Compound	Case	Method	Unpaired spin population on the terminal H of the central W from Hirshfeld analysis	net spin on the OCH(CH₃)₂ ligand by Hirshfeld partitioning
gaseous WO2H(OiPr)⁺	doublet, cation of: hydrido(isopropoxo)dioxotungsten	ωB97X-D3(BJ)	0.00	0.96